Computed values

r2SCAN+rVV10 shifted to the HSE06 gap predicts that C18H22N8O2S2 (space group #2) has a long-wavelength refractive index of 1.81, a clamped-ion dielectric permittivity ε(∞) of 3.28, a n at 589 nm of 1.86, a long-wavelength Δn of 0.412, a Δn at 589 nm of 0.480 and an Abbe no. of 21.

r2SCAN shifted to the HSE06 gap gives Li8PuO6 (space group #148) a long-wavelength refractive index of 1.74, a clamped-ion dielectric permittivity ε(∞) of 3.02, a n at 589 nm of 1.76, a long-wavelength Δn of 0.060, a Δn at 589 nm of 0.067 and an Abbe no. of 47.

r2SCAN shifted to the HSE06 gap gives ThTeO5 (space group #15) a long-wavelength refractive index of 1.91, a clamped-ion dielectric permittivity ε(∞) of 3.65, a n at 589 nm of 1.94, a long-wavelength Δn of 0.082, a Δn at 589 nm of 0.091 and an Abbe no. of 39.

r2SCAN shifted to the HSE06 gap predicts that Cs3NdNb2O8 (space group #164) has a long-wavelength refractive index of 1.80, a clamped-ion dielectric permittivity ε(∞) of 3.24, a n at 589 nm of 1.83, a long-wavelength Δn of 0.034, a Δn at 589 nm of 0.036 and an Abbe no. of 40.

r2SCAN+rVV10 shifted to the HSE06 gap gives PbSe (space group #8) a long-wavelength refractive index of 3.47, a clamped-ion dielectric permittivity ε(∞) of 12.0, a n at 589 nm of 4.51, a long-wavelength Δn of 0.280, a Δn at 589 nm of 0.613 and a direct absorption onset at α = 1 μm⁻¹ of 1.53 eV. As measured, PbSe (rock-salt, Fm-3m) has a refractive index of 4.85 (near infrared) and an electronic permittivity of 25.2.

r2SCAN shifted to the HSE06 gap predicts that Na4Y3ScO8 (space group #166) has a long-wavelength refractive index of 1.81, a clamped-ion dielectric permittivity ε(∞) of 3.27, a n at 589 nm of 1.84, a long-wavelength Δn of 0.091, a Δn at 589 nm of 0.097 and an Abbe no. of 42.

r2SCAN shifted to the HSE06 gap + SOC predicts that K2PaF7 (space group C2/c) has a long-wavelength refractive index of 1.54, a clamped-ion dielectric permittivity ε(∞) of 2.37, a n at 589 nm of 1.55, a long-wavelength Δn of 0.035, a Δn at 589 nm of 0.037 and an Abbe no. of 58.

r2SCAN+U shifted to the HSE06 gap gives La3MoO7 (space group #63) a long-wavelength refractive index of 2.22, a clamped-ion dielectric permittivity ε(∞) of 4.95, a n at 589 nm of 2.25, a long-wavelength Δn of 0.062, a Δn at 589 nm of 0.107 and a direct absorption onset at α = 1 μm⁻¹ of 1.86 eV.

r2SCAN+rVV10 shifted to the HSE06 gap predicts that C16H8Br2O4 (space group C2/c) has a long-wavelength refractive index of 1.82, a clamped-ion dielectric permittivity ε(∞) of 3.31, a n at 589 nm of 1.87, a long-wavelength Δn of 0.384, a Δn at 589 nm of 0.429 and an Abbe no. of 24.

r2SCAN+rVV10 shifted to the HSE06 gap predicts that In2NpBr4F2 (space group #12) has a long-wavelength refractive index of 2.10, a clamped-ion dielectric permittivity ε(∞) of 4.40, a n at 589 nm of 2.23, a long-wavelength Δn of 0.239, a Δn at 589 nm of 0.314 and a direct absorption onset at α = 1 μm⁻¹ of 2.46 eV.

r2SCAN+rVV10 shifted to the HSE06 gap predicts that NaLiNpBr6 (space group #163) has a long-wavelength refractive index of 1.87, a clamped-ion dielectric permittivity ε(∞) of 3.49, a n at 589 nm of 1.92, a long-wavelength Δn of 0.017, a Δn at 589 nm of 0.020 and an Abbe no. of 20.

r2SCAN+rVV10 shifted to the HSE06 gap predicts that Cs3GeS3 (space group #12) has a long-wavelength refractive index of 2.00, a clamped-ion dielectric permittivity ε(∞) of 4.02, a n at 589 nm of 2.09, a long-wavelength Δn of 0.012, a Δn at 589 nm of 0.039 and an Abbe no. of 14.

r2SCAN+U shifted to the HSE06 gap gives MnRhSnO6 (space group #102) a long-wavelength refractive index of 2.81, a clamped-ion dielectric permittivity ε(∞) of 7.89, a n at 589 nm of 2.38, a long-wavelength Δn of 0.196, a Δn at 589 nm of 0.724 and a direct absorption onset at α = 1 μm⁻¹ of 1.62 eV.

r2SCAN+rVV10 shifted to the HSE06 gap gives C30H24Mo4N6Ni2O14 (space group #2) a long-wavelength refractive index of 1.92, a clamped-ion dielectric permittivity ε(∞) of 3.67, a n at 589 nm of 1.97, a long-wavelength Δn of 0.261, a Δn at 589 nm of 0.293 and an Abbe no. of 22.

r2SCAN shifted to the HSE06 gap predicts that MgZnPbAs2 (space group #156) has a long-wavelength refractive index of 4.26, a clamped-ion dielectric permittivity ε(∞) of 18.1, a n at 589 nm of 5.38, a long-wavelength Δn of 0.079, a Δn at 589 nm of 0.039 and a direct absorption onset at α = 1 μm⁻¹ of 1.06 eV.

r2SCAN+rVV10 shifted to the HSE06 gap predicts that Na6ZnBr8 (space group #225) has a long-wavelength refractive index of 1.73, a clamped-ion dielectric permittivity ε(∞) of 2.98, a n at 589 nm of 1.76, an Abbe no. of 34, a direct absorption onset at α = 1 μm⁻¹ of 4.84 eV and a computed optical absorption onset relative to Eg of 0.09 eV.

r2SCAN+U shifted to the HSE06 gap gives CaCrSi2O6 (space group #61) a long-wavelength refractive index of 1.68, a clamped-ion dielectric permittivity ε(∞) of 2.81, a n at 589 nm of 1.69, a long-wavelength Δn of 0.014, a Δn at 589 nm of 0.014 and an Abbe no. of 57.

r2SCAN+rVV10 shifted to the HSE06 gap predicts that SrLaCuTe3 (space group #63) has a long-wavelength refractive index of 2.81, a clamped-ion dielectric permittivity ε(∞) of 7.91, a n at 589 nm of 3.28, a long-wavelength Δn of 0.071, a Δn at 589 nm of 0.059 and a direct absorption onset at α = 1 μm⁻¹ of 1.95 eV.

r2SCAN shifted to the HSE06 gap gives Ag2Zn2F7 (space group P-1) a long-wavelength refractive index of 2.21, a clamped-ion dielectric permittivity ε(∞) of 4.88, a n at 589 nm of 1.47, a long-wavelength Δn of 1.369, a Δn at 589 nm of 0.610 and a direct absorption onset at α = 1 μm⁻¹ of 0.90 eV.

r2SCAN shifted to the HSE06 gap predicts that RbLiHfO3 (space group #63) has a long-wavelength refractive index of 1.81, a clamped-ion dielectric permittivity ε(∞) of 3.27, a n at 589 nm of 1.83, a long-wavelength Δn of 0.107, a Δn at 589 nm of 0.115 and an Abbe no. of 46.

r2SCAN shifted to the HSE06 gap predicts that pyrochlore Nd2Pt2O7 (remark: 4f levels left out) has a long-wavelength refractive index of 2.41, a clamped-ion dielectric permittivity ε(∞) of 5.80, a n at 589 nm of 2.52, an Abbe no. of 16, a direct absorption onset at α = 1 μm⁻¹ of 3.25 eV and a computed optical absorption onset relative to Eg of 0.58 eV.

r2SCAN+rVV10 shifted to the HSE06 gap predicts that K2MgThTe4 (space group #10) has a long-wavelength refractive index of 2.51, a clamped-ion dielectric permittivity ε(∞) of 6.31, a n at 589 nm of 2.84, a long-wavelength Δn of 0.183, a Δn at 589 nm of 0.334 and a direct absorption onset at α = 1 μm⁻¹ of 2.38 eV.

r2SCAN+U shifted to the HSE06 gap predicts that TlNiPuF6 (space group #163) has a long-wavelength refractive index of 1.55, a clamped-ion dielectric permittivity ε(∞) of 2.39, a n at 589 nm of 1.56, a long-wavelength Δn of 0.028, a Δn at 589 nm of 0.029 and an Abbe no. of 57.

r2SCAN+rVV10 shifted to the HSE06 gap predicts that Cs2Pr2ThTe6 (space group C2/m) has a long-wavelength refractive index of 2.46, a clamped-ion dielectric permittivity ε(∞) of 6.05, a n at 589 nm of 2.82, a long-wavelength Δn of 0.201, a Δn at 589 nm of 0.394 and a direct absorption onset at α = 1 μm⁻¹ of 2.58 eV.